| Formula | Symmetry | Theory | Result |
|---|---|---|---|
| Hf1 Sb6 Y5 | C2/m, No. 12 | r2SCAN+rVV10 | DOS at EF with SOC 0.22 per eV per atom |
| F8 La1 Na2 Y1 | I-4m2, No. 119 | r2SCAN | heat of formation -3.97 eV atom⁻¹ |